Computed values

When Pd3Ni3Cd2 (Pmmm) is calculated with DFT (LDA), the density of states within about 0.2 eV of the Fermi level is 1.144 states/eV per atom, the spin polarisation near the Fermi level is -45.25 % and the largest spin moment on one atom is 0.492 μB.
We ran DFT-PBEsol on YMo4Cu3O12 (Im-3) and found that its density of states within about 0.4 eV of the Fermi level is 0.528 states/eV per atom, its shear modulus (Hill average) is 65.90 GPa, its Young's modulus (Hill average) is 180.4 GPa, its elastic constant C11 is 416.0 GPa, its elastic constant C12 is 136.4 GPa and its elastic constant C44 is 37.70 GPa.
When HfPd₂In (P4/mmm, No. 123) (+0.75% uniaxial deformation along [100]) is calculated with r2SCAN+SOC, the volume is 18.1 Å³/atom.
When TaWNb₂Si₄Sb₄ (I4mm, No. 107) is calculated with SG4, the formation energy is -0.42 eV/atom.
We ran DFT (LDA) on Au2WS4 (I-42m) and found that its mean electron effective mass is 0.31 m_e.
When NpNi₂Ge₂ (P4/mmm, No. 123) (+1% uniaxial deformation along [001]) is calculated with PBEsol+SOC (remark: doubtful), the calculated band gap is 0.00 eV.
When ordered SbTeSe₀.₇₅S₀.₂₅ (P1, No. 1) (-3% uniaxial deformation along [010]) is calculated with HSE12s, the calculated band gap is 0.00 eV.
When Mo3Ge (P63/mmc) is calculated with WC, the density of states within about 0.2 eV of the Fermi level is 0.665 states/eV per atom.
We ran PBEsol+D3(BJ) on Cs₂Rb₂AgAuP₂ (C2, No. 5) (shear strain of +3.6% between the [010] and [100] directions) and found that its hole mass (harmonic mean over directions) is 1.583 m_e.
We ran DFT (LDA) on Rb₂AgF₅ (P4/mmm, No. 123) and found that its density of states within about 0.2 eV of the Fermi level is 0.562 states/eV per atom.
When ZrW₂VSi₄ (C2/m, No. 12) is calculated with vdW-DF-cx (remark: doubtful: it includes the strain energy of another functional's geometry), the formation energy is -0.12 eV/atom.
When FeCo₃Pt (P2₁/m, No. 11) (at p = 8 GPa) is calculated with hybrid DFT (HSE06), the calculated band gap is 0.00 eV.
We ran HSE06+D3 on Al₂TeSe₄ (C2/m, No. 12) and found that its calculated smallest direct gap is 2.335 eV and its hole mass (harmonic mean over directions) is 0.716 m_e.
We ran HISS on Co₇Ni₅ (Pmm2, No. 25) (+3% uniaxial deformation along [001], cell otherwise fixed) and found that its net magnetic moment is 1.60 μB/atom.
When Sc₂Cr₂CSi₂ (C2/m, No. 12) (+3% uniaxial deformation along [001]) is calculated with DFT (r2SCAN), the volume is 14.4 Å³/atom.
When AlNbO₄ (Cmcm, No. 63) is calculated with GW (G0W0@r2SCAN), the calculated smallest direct gap is 5.880 eV.
We ran rev-vdW-DF2 on HfS₂ (P4₂/nmc, No. 137) and found that its volume is 20.1 Å³/atom.
We ran SevenNet-l3i5 (machine-learned potential) on LiHg₂AlSe₄ (I4̄, No. 82) and found that its lowest optical phonon at the zone centre (negative if imaginary) is 30.71 cm⁻¹.
When YbCl₂ (Pnnm, No. 58) (constrained to the YbBr₂ lattice) is calculated with DFT (r2SCAN), the elastic Debye temperature is 183.0 K.
We ran r2SCAN+D3(BJ) on Ag₂HgSiS₂Se₂ (Fmm2, No. 42) and found that its calculated smallest direct gap is 0.709 eV.
When NbSeSH (R3m, No. 160) (-3% uniaxial deformation along [112̄0]) is calculated with HSE06+D3, the mean transverse strain is 0.575 %.
We ran DFT-PBEsol on K₂TaAlO₆ (Fm3̄m, No. 225) (-4.5% uniaxial deformation along [001], cell otherwise fixed) and found that its density of states within about 0.2 eV of the Fermi level is 0.595 states/eV per atom, its energy relative to the unstrained cell is 26.42 meV/atom and its uniaxial stress, positive in tension is -17.40 GPa.
When ordered Cu₃Sn₀.₅Ge₀.₅ (P4/mmm, No. 123) is calculated with DFT-PBEsol, the elastic constant C33 is 181.9 GPa, the elastic constant C44 is 55.12 GPa, the Poisson's ratio (Hill average) is 0.352, the longitudinal speed of sound in a polycrystal is 4.671 km/s, the transverse speed of sound in a polycrystal is 2.233 km/s and the elastic Debye temperature is 317.7 K.
We ran DFT (r2SCAN) on K₄Au₂PBi (Amm2, No. 38) (remark: doubtful) and found that its hole mass (harmonic mean over directions) is 1.211 m_e.